Simulation summary

Crystal  Symmetry  System  Functional  Remark  Result
tetragonal LaZrPd6  P4/mmm, tetragonal  +1.5% [100] uniaxial strain  MACE-MPA-0 (machine-learned potential)  -  elastic strain energy 1.969 meV atom⁻¹; tension-positive uniaxial stress 2.389 GPa
monoclinic BaSnCuSe3  P21/m, monoclinic  +1% (010) biaxial strain  MACE-MPA-0 (machine-learned potential)  -  elastic strain energy 0.943 meV atom⁻¹; average in-plane stress (tensile positive) 0.510 GPa
rhombohedral In2Al3AsP4  R3m, rhombohedral  +1.6% biaxial strain in (0001), no Poisson relaxation  MACE-MPA-0 (machine-learned potential)  -  elastic strain energy 7.023 meV atom⁻¹; average in-plane stress (tensile positive) 2.905 GPa
tetragonal NbAs  I41md, tetragonal  -1.5% [110] uniaxial strain  HSEsol  -  elastic strain energy 4.654 meV atom⁻¹; tension-positive uniaxial stress -5.949 GPa
hexagonal NbCo2  P63/mmc, hexagonal  -1.6% (0001) biaxial strain  PET-OMat-S (machine-learned potential)  -  elastic strain energy 8.563 meV atom⁻¹; average in-plane stress (tensile positive) -6.919 GPa
purple plague (AuAl2)  Fm-3m  +3% shear strain between [001] and [110]  MACE-MPA-0 (machine-learned potential)  -  elastic strain energy 3.022 meV atom⁻¹; tangential stress 1.731 GPa
tetragonal La2AsN  P4/mmm, tetragonal  +1.2% [110] uniaxial strain  DFT-r2SCAN  -  elastic strain energy 1.723 meV atom⁻¹; tension-positive uniaxial stress 1.875 GPa
monoclinic Ti2WAl2  C2/m, monoclinic  +2.4% (001) biaxial strain  EAM (force field)  doubtful: it relaxed to a cell whose proportions differ from the given one's by over 8%  elastic strain energy 10.40 meV atom⁻¹; average in-plane stress (tensile positive) 3.851 GPa
hexagonal Mg3Ni2PdGa3  P-6, hexagonal  under uniaxial strain of +2% in the [11-20] direction, other dimensions fixed  DFT-r2SCAN  doubtful  elastic strain energy 2.897 meV atom⁻¹
trigonal Cd3Zn3Se5Te  P3m1, trigonal  +0.8% (0001) biaxial strain  Stillinger-Weber (force field)  -  elastic strain energy 1.254 meV atom⁻¹; average in-plane stress (tensile positive) 0.965 GPa
monoclinic BiO2  C2/c, monoclinic  +3% biaxial strain in (100), no Poisson relaxation  DFT-HSE06  doubtful: two programs disagree under PBEsol  elastic strain energy 14.81 meV atom⁻¹
epsilon-FeSi-type NiSi  -  +4.5% [001]/[110] shear strain  PET-OMat-S (machine-learned potential)  -  elastic strain energy 3.625 meV atom⁻¹; tangential stress 2.260 GPa